First-principles data

Q: What does RPBE//rev-vdW-DF2 give for dissociation of adsorbed Rh(CH2CHCH) into Rh* and CH2CHCH* on Rh(100)?
A: The activation barrier from the adsorbed reactant is 0.40 eV.

Task: estimate the optB88-vdW//rev-vdW-DF2 result for the loss of one H atom from adsorbed H2O to the Mo(321) surface, leaving OH* and H*, at a CH2CHCH2 precoverage of 2.7 per nm² (periodic surface cell of 1.11 square nanometres) (remark: the same calculation in rev-vdW-DF2 missed its lab check on clean surfaces' barriers; the layer rearranges into a higher form than its reference, and a lower one may exist).
Answer: activation barrier from the adsorbed reactant 0.27 eV

Task: estimate the r2SCAN+rVV10//rev-vdW-DF2 result for the decomposition of SiH3N(CH3)2* into SiH2N(CH3)2* and H* over Si-terminated C54 TiSi2(111) with C6H6 preadsorbed at 1.7 × 10¹⁴ cm⁻² (periodic surface cell of 1.82 square nanometres) (remark: the same calculation in rev-vdW-DF2 missed its lab check on clean surfaces' barriers).
Answer: activation barrier from the adsorbed reactant 0.08 eV

Q: What does optB88-vdW//rev-vdW-DF2 give for the loss of one O atom from adsorbed HCHO to the Ir(111) surface, leaving CH2* and O*, at a CH2CHCH2 precoverage of 2.9 per nm² (periodic surface cell of 1.03 square nanometres) (remark: the same calculation in rev-vdW-DF2 missed its lab check on clean surfaces' barriers)?
A: The activation barrier from the adsorbed reactant is 1.01 eV, the reverse activation barrier from the separately adsorbed products is 1.27 eV and the energy of the transition state less that on the clean surface, both relative to the gas is 0.11 eV.

Q: What does rev-vdW-DF2 give for the reaction NiCp(NO)* → Ni(Cp)* + NO* on Ni/Si-terminated NiSi(111) precovered with 4.3 I per nm² (periodic surface cell of 1.16 square nanometres) (remark: this method missed its lab check on clean surfaces' barriers; the layer rearranges into a higher form than its reference, and a lower one may exist; a lower path, on which other bonds change too, may exist)?
A: The activation barrier from the adsorbed reactant is 0.77 eV, the energy of the transition state relative to the gas-phase reactant is -1.31 eV and the energy of the transition state less that on the clean surface, both relative to the gas is 1.19 eV.

Task: estimate the rev-vdW-DF2 result for the elementary step CH3C(CH3)NCCH3* + * → CH3C(CH3)N* + CH3C* on Al-terminated Ni2Al3(10-11) (remark: this method missed its lab check).
Answer: activation barrier from the adsorbed reactant 1.07 eV

Q: What does r2SCAN+rVV10//rev-vdW-DF2 give for the reaction Sc(Me-amd)Cp2* → Sc(cyclo[CCHCHCHCH])(Me-amd)(Cp)* + H* on Al/Sc-terminated Al3Sc(111) precovered with 2.0 (Cp) per nm² (2.03 nm² cell, Me-amd: N,N'-dimethylacetamidinate) (remark: the same calculation in rev-vdW-DF2 missed its lab check on clean surfaces' barriers)?
A: The activation barrier from the adsorbed reactant is 1.36 eV.

Q: What does r2SCAN+rVV10//rev-vdW-DF2 give for the reaction Cu(P(CH3)3)(acac)* → Cu(acac)* + P(CH3)3* on Al/Cu-terminated η2-CuAl(001) (axes b < c < a) (acac: acetylacetonate) (remark: the same calculation in rev-vdW-DF2 missed its lab check)?
A: The activation barrier from the adsorbed reactant is 0.80 eV and the energy of the transition state relative to the gas-phase reactant is -2.80 eV.

Task: estimate the r2SCAN+rVV10//rev-vdW-DF2 result for CH3CNC(CH2)CH2* → CH3CNC(CH)CH2* + H* on Al/Cu-terminated θ-CuAl2(101) (remark: the same calculation in rev-vdW-DF2 missed its lab check; the surface itself rearranges).
Answer: activation barrier from the adsorbed reactant 1.55 eV

Q: What does rev-vdW-DF2 give for the dissociation of adsorbed Al(N(CH3)2)3Cl into adsorbed Al(N(CH3)2)3 and adsorbed Cl on Al-terminated D0₂₃-ZrAl3(110) (remark: this method missed its lab check)?
A: The activation barrier from the adsorbed reactant is 0.72 eV.

Q: What does optB88-vdW//rev-vdW-DF2 give for the reaction SiCl* → Cl* + Si* on Si-terminated tetragonal WSi2(112) precovered with 14.5 Si per nm² (1.24 nm² cell) (remark: the same calculation in rev-vdW-DF2 missed its lab check on clean surfaces' barriers; the surface itself rearranges; the layer rearranges into a lower form than its reference; the search may have missed a lower arrangement of the layer)?
A: The activation barrier from the adsorbed reactant is 0.96 eV.

Task: estimate the rev-vdW-DF2 result for the reaction cyclo[CCHCHCHCHCH]* → CHCHCHCHCHC* on Al/Ru-terminated RuAl(110) (remark: this method missed its lab check).
Answer: activation barrier from the adsorbed reactant 0.58 eV

Task: estimate the optB88-vdW//rev-vdW-DF2 result for the reaction (Cp)* → CHCHCHCHCH* on Si-terminated Mo5Si3(110) (remark: the same calculation in rev-vdW-DF2 missed its lab check).
Answer: activation barrier from the adsorbed reactant 0.67 eV

Task: estimate the optB88-vdW//rev-vdW-DF2 result for the reaction SiF2I* → SiF2* + I* on Co/Si-terminated CoSi2(110) (remark: the same calculation in rev-vdW-DF2 missed its lab check).
Answer: activation barrier from the adsorbed reactant 0.12 eV

Task: estimate the RPBE//rev-vdW-DF2 result for PF2_ads → PF_ads + F_ads on aluminum-terminated NiAl(100) (remark: an adsorbate has partly split; further bonds break past the saddle).
Answer: activation barrier from the adsorbed reactant 0.01 eV

Task: estimate the rev-vdW-DF2 result for the reaction Ta(N(CH3)2)5(NH2)* → Ta(HN(CH3)2)(N(CH3)2)4(NH)* on N-terminated ε-TaN(10-11) (remark: this method missed its lab check; only an estimate, as no saddle converged; further bonds break past the saddle).
Answer: activation barrier from the adsorbed reactant 1.33 eV

Q: What does rev-vdW-DF2 give for the reaction Ru(EtCp)(dmpd)* → Ru(CH3C(CH)CHC(CH2)CH3)(EtCp)* + H* on Ru(0001) precovered with 7.5 CO per nm² (1.59 nm² cell, dmpd: 2,4-dimethylpentadienyl) (remark: this method missed its lab check on clean surfaces' barriers)?
A: The activation barrier from the adsorbed reactant is 0.50 eV and the energy of the transition state less that on the clean surface, both relative to the gas is -0.27 eV.

Task: estimate the r2SCAN+rVV10//rev-vdW-DF2 result for the reaction Hf(NH2)Cp2Cl* → Hf(NH2)Cp2* + Cl* on Hf/N-terminated HfN(100) (remark: the same calculation in rev-vdW-DF2 missed its lab check).
Answer: activation barrier from the adsorbed reactant 0.22 eV

Q: What does r2SCAN+rVV10//rev-vdW-DF2 give for the reaction cyclo[C(CH3)(SiH3)CHCHCHCH]* → (MeCp)* + SiH3* on Si-terminated HfSi(210) (axes b < c < a) (remark: the same calculation in rev-vdW-DF2 missed its lab check)?
A: The activation barrier from the adsorbed reactant is 0.40 eV and the energy of the transition state relative to the gas-phase reactant is -1.72 eV.

Task: estimate the RPBE//rev-vdW-DF2 result for the reaction SiH3CH3* → CH3* + SiH3* on Ru/Si-terminated CsCl-type RuSi(110) precovered with 14.4 Si per nm² (0.97 nm² cell) (remark: the reactant is unbound in this method, so this means little).
Answer: activation barrier from the adsorbed reactant 2.22 eV

Task: estimate the optB88-vdW//rev-vdW-DF2 result for the reaction Co(tmeda)(CH3)Cl* → Co(tmeda)Cl* + CH3* on Co(0001) (tmeda: tetramethylethylenediamine) (remark: the same calculation in rev-vdW-DF2 missed its lab check; only an estimate, as no saddle converged).
Answer: activation barrier from the adsorbed reactant 0.60 eV

Task: estimate the RPBE//rev-vdW-DF2 result for the splitting of adsorbed SiI2 into adsorbed SiI and one iodine adatom on the silicon-terminated (10-11) plane of hexagonal MoSi2 (remark: the surface itself rearranges).
Answer: activation barrier from the adsorbed reactant 0.06 eV

Q: What does rev-vdW-DF2 give for the elementary step SiHCl3* → SiCl3* + H* on the Si termination of Mo3Si(110) at 16.3 nm⁻² O precoverage (periodic surface cell of 1.35 square nanometres) (remark: this method missed its lab check on clean surfaces' barriers; the surface itself rearranges; the layer rearranges into a lower form than its reference; counts from the reactant's rearranged layer; the top may be too high, as its layer is in a higher form than the reactant's; the search may have missed a lower arrangement of the layer; may include a further rebuilding of the surface; only an estimate, as no saddle converged)?
A: The activation barrier from the adsorbed reactant is 1.21 eV.

Q: What does r2SCAN+rVV10//rev-vdW-DF2 give for the elementary step SiHCl3* → SiCl3* + H* on the Si termination of TaSi2(10-12) at 6.5 nm⁻² I precoverage (periodic surface cell of 1.53 square nanometres) (remark: the same calculation in rev-vdW-DF2 missed its lab check on clean surfaces' barriers; the surface itself rearranges; an adsorbed state may be short-lived; the barrier may be too high, as the path starts above the reactants' lowest state; the layer rearranges into a higher form than its reference, and a lower one may exist; the search may have missed a lower arrangement of the layer)?
A: The activation barrier from the adsorbed reactant is 3.29 eV.